Computed values

DFT (PBE) run on Ti4ZnPbC2 (P-6m2, hexagonal) finished: formation energy from the elements = -0.59 eV per atom
DFT (PBE) run on LaRu2P2 (I4/mmm, tetragonal), -1.2% biaxial strain in the (110) plane finished: density of electronic states g(E) within roughly 0.2 eV on either side of the Fermi level = 0.521 states/eV per atom, energy relative to the unstrained structure = 4.625 meV per atom, average in-plane stress (σ_xx + σ_yy)/2 (tensile > 0) = -3.311 GPa
r2SCAN meta-GGA run on petedunnite (CaZnSi2O6) (C2/c) finished: formation energy from the elements = -2.87 eV per atom
MACE-MPA-0 (machine-learned potential) run on Hf5CP4 (R-3m, rhombohedral) (remark: without LO-TO splitting) finished: top zone-centre optical mode = 432 cm-1